Calculated properties

At the BEEF-vdW level, TaZrHfSe6 in R3 shows a density of states within about 0.2 eV of the Fermi level of 0.420 states/eV per atom.

According to SG4, the (10-11) surface plane of Ir3Ti in P63/mmc (9.6 Å thick film) has a density of states within about 0.2 eV of the Fermi level of 0.818 states/eV per atom.

According to r²SCAN, the (1 1 0) surface plane of ZnPdMg3 in C2/m (8.7 Å thick film) (remark: doubtful) has a density of states within about 0.2 eV of the Fermi level of 0.365 states/eV per atom.

According to r²SCAN, the (11-20) surface of CuGeAsS in R3m (5.7 Å film) has a density of states within about 0.2 eV of the Fermi level of 0.356 states/eV per atom.

At the HSE06 level, Ag3Te in Pm-3m shows a density of states within about 0.2 eV of the Fermi level of 0.171 states/eV per atom and a mean Fermi velocity of 11.71 10⁵ m/s.

According to SCAN+rVV10, Mo4Ta3 in R-3m has a density of states within about 0.2 eV of the Fermi level of 0.460 states/eV per atom.

At the GGA-PBEsol level, the (1 0 0) surface plane of Ti2Se in C2/m (6.9 Å thick film) shows a density of states within about 0.2 eV of the Fermi level of 1.358 states/eV per atom.

At the SOGGA level, Sc4Rh2AuCu in R-3m shows a density of states within about 0.2 eV of the Fermi level of 0.612 states/eV per atom.

According to SOGGA, the (0 1 0) surface plane of Ti2Zr3N5 in Immm (6.7 Å thick film) (remark: doubtful) has a density of states within about 0.2 eV of the Fermi level of 0.446 states/eV per atom.

According to optB88-vdW, AlAg2Ba in R-3m has a density of states within about 0.2 eV of the Fermi level of 0.568 states/eV per atom and a mean Fermi velocity of 5.700 10⁵ m/s.

At the LDA level, the (1 0 1) surface plane of ZnCo4 in I4/m (8.9 Å thick film) shows a density of states within about 0.2 eV of the Fermi level of 1.263 states/eV per atom, a spin polarisation near the Fermi level of -66.29 % and a largest spin moment on one atom of 1.707 μB.

According to HSE06, TcRb2Br2I4 in C2/m has a density of states within about 0.2 eV of the Fermi level of 0.522 states/eV per atom.

At the HSE06 level, the (1 1 0) surface plane of GaZn3Sr3 in P-1 (8.4 Å thick film) shows a density of states within about 0.2 eV of the Fermi level of 0.569 states/eV per atom.

At the mBEEF level, Au3TiMg2 in P4/mmm shows a density of states within about 0.2 eV of the Fermi level of 0.458 states/eV per atom, a spin polarisation near the Fermi level of 13.72 % and a largest spin moment on one atom of 0.966 μB.

According to GGA-PBEsol, IrIn2 in Fm-3m has a density of states within about 0.2 eV of the Fermi level of 0.491 states/eV per atom, a mean Fermi velocity of 8.246 10⁵ m/s, a shear modulus (Hill average) of 34.87 GPa, a Young's modulus (Hill average) of 95.45 GPa, an elastic constant C11 of 165.7 GPa and an elastic constant C12 of 98.93 GPa.

At the r²SCAN level, the (0 0 1) surface plane of Ir2Ba in P4332 (6.7 Å thick film) shows a density of states within about 0.2 eV of the Fermi level of 0.589 states/eV per atom.

At the LDA level, TaHf2Te6 in C2/m shows a density of states within about 0.2 eV of the Fermi level of 0.451 states/eV per atom.

At the GGA-PBEsol level, the (1 1 0) surface plane of Cu2CoRuTi4 in P4mm (8.6 Å thick film) shows a density of states within about 0.2 eV of the Fermi level of 0.946 states/eV per atom, a spin polarisation near the Fermi level of -0.31 % and a largest spin moment on one atom of 0.770 μB.

At the HSE06 level, the (1 1 0) surface plane of Al5Ni4Rh in P4/mmm (6.1 Å thick film) shows a density of states within about 0.2 eV of the Fermi level of 0.346 states/eV per atom.

At the r²SCAN level, a thin film exposing the (11-20) face of IrV2C (roughly 7 angstroms thick, using the ordered phase's crystallographic axes, outermost iridium atoms replaced by cobalt) (remark: doubtful: the cells may be in different spin or electronic states, so their differences needn't come from the stated change) shows a density of states within about 0.2 eV of the Fermi level of 0.721 states/eV per atom.

According to GGA-PBEsol, the (0 0 1) surface plane of Bi2HgSn2 in P-1 (11.5 Å thick film) has a density of states within about 0.2 eV of the Fermi level of 0.574 states/eV per atom.

According to vdW-DF3-opt1, the (1 0 1) surface plane of Al4Rh5Zr in P4/mmm (8.7 Å thick film) has a density of states within about 0.2 eV of the Fermi level of 0.446 states/eV per atom.

According to GGA-PBEsol, the (1 0 0) surface plane of Zn2SnSb2 in I4cm (4.2 Å thick film) (remark: doubtful) has a density of states within about 0.2 eV of the Fermi level of 0.387 states/eV per atom.

According to HISS, a (0001) film of Mn3Fe (about 12 Å thick ({0001} on the underlying hexagonal axes), with Sn for the outermost Fe) has a density of states within about 0.2 eV of the Fermi level of 0.453 states/eV per atom.